We ran r²SCAN on Hf1 N2 Ta1 in P6₃/mmc and found that its energy of formation is -1.47 eV per atom.